{"compound": "polar-oriented Al0.25Ga0.75N with Si3N4 overlayers", "system": "Al atom (bonded to 3 N at 1.87 to 1.88 Å and 1 Se at 2.38 Å; bonded to the added Se; 1.0 Å into the Al0.25Ga0.75N from the interface at the metal face (0001) of Al0.25Ga0.75N) at an N dangling bond (backed by two Si and one Al) with Se in place of the N (charge 0; 1.4 Å into the amorphous Si3N4 from the interface at the metal face (0001) of Al0.25Ga0.75N) in a stack", "method": "r²SCAN ΔSCF on HSE06 geometries", "remark": "atoms' shifts narrowly missed their lab check; one small model of the interface; the frozen core made Al's shifts 12% off in test molecules", "Al 2p core-level shift relative to the mean binding energy inside defect-free Al0.25Ga0.75N [eV]": -0.02}
{"compound": "a-Al2O3/a-InGaZnO4 stack", "system": "Al atom (bonded to 5 O at 1.80 to 2.00 Å; bonded to the added O; 3.5 Å into the amorphous Al2O3 from the interface) at interstitial O (charge -2; 1.8 Å into the amorphous Al2O3 from the interface) in a stack", "method": "HSE06 ΔSCF", "remark": "atoms' shifts narrowly missed their lab check; one small model of the interface; includes a wider rearrangement of the stack; atoms move off their sites; the frozen core made Al's shifts 12% off in test molecules", "ΔE_B(Al 2p) relative to the same atom in the defect-free system [eV]": -0.21}